When the etch reaction SnF4(s) + H2O(g) → SnF3(OH)(g) + HF(g) of SnF4(s) in I4/mmm is calculated with ωB97M-V//r2SCAN+rVV10 (remark: only r2SCAN+rVV10 has a lab check's verdict), the overall reaction energy per removed atom is 2.16 eV.
When the reaction Zr* + 4 F* + NH3(g) → Zr vacancy + ZrF4(NH3)(g) at a top Zr atom (originally bonded to 6 F) on non-crystalline ZrF4 (surface unit cell of 1.39 nm²) is calculated with r2SCAN+rVV10 (remark: not checked against measurements; one site of one small amorphous model), the overall reaction energy per removed atom is 1.92 eV.
When the etch reaction PdCl2(s) + 2 CH3OH(g) → Pd(OCH3)2(g) + 2 HCl(g) of PdCl2(s) in Pnnm is calculated with r2SCAN+rVV10, the overall reaction energy per removed atom is 4.20 eV.
When the reaction Zr* + 4 F* + 3 CH3COOH(g) → Zr vacancy + ZrF(CH3COO)3(g) + 3 HF(g) at a top Zr atom (originally bonded to 6 F) on beta-ZrF4 (100) (surface unit cell of 1.54 nm²) is calculated with rev-vdW-DF2//r2SCAN+rVV10 (remark: r2SCAN+rVV10 missed its lab check on which materials etch), the overall reaction energy per removed atom is 2.99 eV.
When the etch reaction AlF3(s) + 3 CH3COOH(g) → Al(CH3COO)3(g) + 3 HF(g) of AlF3(s) in R-3c is calculated with rev-vdW-DF2//r2SCAN+rVV10 (remark: only r2SCAN+rVV10 has a lab check's verdict), the overall reaction energy per removed atom is 2.60 eV.
We ran rev-vdW-DF2//r2SCAN+rVV10 on the reaction Sn* + 4 F* + N2H4(g) → Sn vacancy + SnF4(N2H4)(g) at a top Sn atom (originally bonded to 5 O and 1 F) on fluorinated (110) surface of rutile SnO2 bearing 9.3 F atoms per nm² (surface unit cell of 1.29 nm²) (remark: not checked against measurements; sensitive to the slab's thickness) and found that its overall reaction energy per removed atom is 3.40 eV.
We ran ωB97M-V//r2SCAN+rVV10 on the etch reaction CdF2(s) + 2 H2(g) → CdH2(g) + 2 HF(g) of bulk CdF2 in Fm-3m (remark: only r2SCAN+rVV10 has a lab check's verdict) and found that its overall reaction energy per removed atom is 3.48 eV.
We ran RPBE//r2SCAN+rVV10 on the reaction Zr* + 4 F* + HCOOH(g) → Zr vacancy + ZrF3(HCOO)(g) + HF(g) at a top Zr atom (originally bonded to 6 F; already out on the surface, 6.4 Å from its lattice site) on fluorinated m-ZrO2(-111) with 18.0 F/nm² (rebuilt surface geometry, in-plane cell area 1.33 nm²) (remark: r2SCAN+rVV10 missed its lab check on which materials etch; the surface has many rebuilt forms, and lower ones may exist; the surface is metastable, as it has a lower form) and found that its overall reaction energy per removed atom is 1.34 eV.